crystal	symmetry	case	theory	theoretical band gap [eV]
Sc4Se3SCl4	Fmm2	+2% biaxial strain in the (001) plane, other dimensions held	DD-RSH-CAM	3.3